Simulation summary

| Compound | System | Theory | Remark | Result |
|---|---|---|---|---|
| bare W(110) | reaction C4H7O* + H2 → butanal + H* at a full inhibitor layer of butanal (bound by butanal → C4H7O* + ½ H2; 4.0 per nm²), 1.48 nm² cell, gas at 10 Pa | transition-state theory on rev-vdW-DF2//r2SCAN+rVV10 | r2SCAN+rVV10 missed its lab check on layers' densities and losses; a lower path may exist; the loss may only thin the layer; the saddle may be that of another motion | log10(r<sub>net</sub> / s⁻¹) per site at 150 °C, competing reactions neglected -11.1; log10(r<sub>net</sub> / s⁻¹) per site at 250 °C, competing reactions neglected -8.4; log10(r<sub>net</sub> / s⁻¹) per site at 350 °C, competing reactions neglected -6.5; log10(r<sub>net</sub> / s⁻¹) per site at 450 °C, competing reactions neglected -5.2 |
| amorphous SiO<sub>2</sub> with 4.1 OH per 100 Å² of surface | reaction O-H* + Ru(acac)2(CO)2 → O-Ru(acac)(CO)2* + Hacac (Ru(acac)2(CO)2 = bis(acetylacetonato)dicarbonylruthenium) at a full inhibitor layer of acetic acid (bound by AcOH + OH* → C2H3O2* + H2O; 3.4 per nm²), less one molecule per cell,, 1.45 nm² cell, gas at 10 Pa | transition-state theory on r2SCAN+rVV10 | not checked against measurements; one patch of a glass that a learned potential made; the slab has a lower form; with estimated vibrations | log10(r<sub>net</sub> / s⁻¹) per site at 150 °C, competing reactions neglected -8.6; log10(r<sub>net</sub> / s⁻¹) per site at 250 °C, competing reactions neglected -7.7; log10(r<sub>net</sub> / s⁻¹) per site at 350 °C, competing reactions neglected -7.0 |
| amorphous Si3N4 with 4.3 NH2 and 4.3 NH per nm² | reaction [C5H7O2]* + Ru(chd)(CO)3 → [C5H7O2]Ru(chd)(CO)2* + CO (Ru(chd)(CO)3 = tricarbonyl(1,3-cyclohexadiene)ruthenium) at a full inhibitor layer of acetylacetone (enol) (bound by Hacac + NH2* → C5H7O2* + NH3; 3.4 per nm²), less one molecule per cell,, 1.16 nm² cell, gas at 10 Pa | transition-state theory on rev-vdW-DF2//r2SCAN+rVV10 | not checked against measurements; a lower path may exist; from a constrained structure, not a true saddle; its edge-sharing tetrahedra may be unusually reactive; one patch of a glass that a learned potential made; the separated products may be too high; the slab has a lower form; with estimated vibrations | log10(r<sub>net</sub> / s⁻¹) per site at 150 °C, competing reactions neglected -15.7; log10(r<sub>net</sub> / s⁻¹) per site at 250 °C, competing reactions neglected -12.9; log10(r<sub>net</sub> / s⁻¹) per site at 350 °C, competing reactions neglected -10.9 |
| clean ruthenium (0001) surface | reaction RuO4 → RuO3* + O* at a full inhibitor layer of 1,3-dimethylimidazol-2-ylidene (bound by IMe → C5H7N2* + ½ H2; 3.8 per nm²), 1.57 nm² cell, gas at 10 Pa | transition-state theory on optB88-vdW//r2SCAN+rVV10 | not checked against measurements; from a constrained structure, not a true saddle; its electronic state is in doubt; the adsorbed precursor is ionized, so this holds only at about one per cell; the inhibitors move aside, over an unknown barrier; the top may be a constrained point on the way into the layer; with estimated vibrations | log10(r<sub>net</sub> / s⁻¹) per site at 150 °C, competing reactions neglected 2.0; log10(r<sub>net</sub> / s⁻¹) per site at 250 °C, competing reactions neglected 1.2; log10(r<sub>net</sub> / s⁻¹) per site at 350 °C, competing reactions neglected 0.8 |
| amorphous Al<sub>2</sub>O<sub>3</sub> with 7.2 OH per 100 Å² of surface | reaction O-H* + MoF6 → O-MoF5* + HF at a full inhibitor layer of acetic acid (bound by AcOH + OH* → C2H3O2* + H2O; 5.4 per nm²), less one molecule per cell,, 1.11 nm² cell, gas at 10 Pa | transition-state theory on optB88-vdW//r2SCAN+rVV10 | not checked against measurements; one patch of a glass that a learned potential made; the reference layer relaxed to a lower form; the slab has a lower form; with estimated vibrations | log10(r<sub>net</sub> / s⁻¹) per site at 250 °C, competing reactions neglected -12.3; log10(r<sub>net</sub> / s⁻¹) per site at 400 °C, competing reactions neglected -9.8; log10(r<sub>net</sub> / s⁻¹) per site at 550 °C, competing reactions neglected -8.2 |
| clean copper (111) surface | reaction C6H4N3* + H2 → benzotriazole + H* at a full inhibitor layer of benzotriazole (bound by benzotriazole → C6H4N3* + ½ H2; 4.7 per nm²), 1.48 nm² cell, gas at 10 Pa | transition-state theory on optB88-vdW//r2SCAN+rVV10 | r2SCAN+rVV10 missed its lab check on layers' densities and losses; other bonds change too | log10(r<sub>net</sub> / s⁻¹) per site at 150 °C, competing reactions neglected -5.9; log10(r<sub>net</sub> / s⁻¹) per site at 250 °C, competing reactions neglected -3.7; log10(r<sub>net</sub> / s⁻¹) per site at 350 °C, competing reactions neglected -2.6; log10(r<sub>net</sub> / s⁻¹) per site at 450 °C, competing reactions neglected -1.9 |
| amorphous HfO<sub>2</sub> with 6.7 OH per 100 Å² of surface | reaction O-H* + Hf(MeCp)2Me(OMe) → O-Hf(MeCp)2(OMe)* + CH4 (Hf(MeCp)2Me(OMe) = methoxo(methyl)bis(methylcyclopentadienyl)hafnium) at a full inhibitor layer of acetic acid (bound by AcOH + OH* → C2H3O2* + H2O; 6.7 per nm²), less one molecule per cell,, 1.19 nm² cell, gas at 10 Pa | transition-state theory on ωB97M-V//r2SCAN+rVV10 | not checked against measurements; a lower path may exist; a spectator ligand has slipped on or left its metal; a surface atom is drawn up, over an unknown barrier; an unconfirmed saddle; one patch of a glass that a learned potential made; with estimated vibrations | log10(r<sub>net</sub> / s⁻¹) per site at 150 °C, competing reactions neglected -16.8; log10(r<sub>net</sub> / s⁻¹) per site at 250 °C, competing reactions neglected -14.5; log10(r<sub>net</sub> / s⁻¹) per site at 350 °C, competing reactions neglected -12.9 |
| bare (100) face of TiN | reaction Hthd → C11H19O2* + H* (by C-H scission, with the H going to the surface's N; Hthd = 2,2,6,6-tetramethyl-3,5-heptanedione (enol)), 1.78 nm² cell, gas at 10 Pa | transition-state theory on r2SCAN+rVV10 | this method missed its lab check on sticking probabilities; the product can fall back, so it assumes a further step that takes 1 s; with estimated vibrations | log10(r<sub>net</sub> / s⁻¹) per site at 150 °C, competing reactions neglected -22.8; log10(r<sub>net</sub> / s⁻¹) per site at 250 °C, competing reactions neglected -18.1; log10(r<sub>net</sub> / s⁻¹) per site at 350 °C, competing reactions neglected -15.0; log10(r<sub>net</sub> / s⁻¹) per site at 450 °C, competing reactions neglected -12.8 |
| model native oxide of Cu: Cu<sub>2</sub>O(100), bridging OH coverage 5.6 per nm² | reaction O-H* + Ru(cymene)(chd) → O-Ru(cymene)(chd·H)* (Ru(cymene)(chd) = (1,3-cyclohexadiene)(p-cymene)ruthenium), 1.43 nm² cell, gas at 10 Pa | transition-state theory on HSE06-D3(BJ)//r2SCAN+rVV10 | r2SCAN+rVV10 missed its lab check on sticking probabilities; a lower path may exist; crowded by its periodic images; the product can fall back, so it assumes a further step that takes 1 s | log10(r<sub>net</sub> / s⁻¹) per site at 150 °C, competing reactions neglected -15.0; log10(r<sub>net</sub> / s⁻¹) per site at 250 °C, competing reactions neglected -13.8; log10(r<sub>net</sub> / s⁻¹) per site at 350 °C, competing reactions neglected -14.2; log10(r<sub>net</sub> / s⁻¹) per site at 450 °C, competing reactions neglected -14.5 |
| clean molybdenum (110) surface | reaction SiH2(NEt2)2 → SiH(NEt2)2* + H* (SiH2(NEt2)2 = bis(diethylamino)silane) at a full inhibitor layer of aniline (bound by aniline → C6H6N* + ½ H2; 2.6 per nm²), 1.54 nm² cell, gas at 10 Pa | transition-state theory on optB88-vdW//r2SCAN+rVV10 | not checked against measurements; a product has no bond to the surface, and might desorb; assumes that the H is carried off; with estimated vibrations | log10(r<sub>net</sub> / s⁻¹) per site at 150 °C, competing reactions neglected -13.8; log10(r<sub>net</sub> / s⁻¹) per site at 250 °C, competing reactions neglected -11.8; log10(r<sub>net</sub> / s⁻¹) per site at 350 °C, competing reactions neglected -10.4 |
| amorphous TiO<sub>2</sub> with 4.1 OH per 100 Å² of surface | reaction O-H* + Ru(tmm)(CO)3 → O-Ru(CO)3(tmm·H)* (Ru(tmm)(CO)3 = tricarbonyl(trimethylenemethane)ruthenium) at a full inhibitor layer of butylphosphonic acid (bound by BuPO3H2 + OH* → PC4H10O3* + H2O; 3.4 per nm²), less one molecule per cell,, 1.46 nm² cell, gas at 10 Pa | transition-state theory on HSE06-D3(BJ)//r2SCAN+rVV10 | not checked against measurements; a higher saddle may lie on the way; a lower path may exist; from a constrained structure, not a true saddle; one patch of a glass that a learned potential made; the product can fall back, so it assumes a further step that takes 1 s; the reference layer relaxed to a lower form; with estimated vibrations | log10(r<sub>net</sub> / s⁻¹) per site at 150 °C, competing reactions neglected -31.4; log10(r<sub>net</sub> / s⁻¹) per site at 250 °C, competing reactions neglected -27.9; log10(r<sub>net</sub> / s⁻¹) per site at 350 °C, competing reactions neglected -25.7 |